formula	space group	theory	volume [Å³/atom]
Ge1 Hf2 O8 Ta1	Pmm2	PBEsol	10.7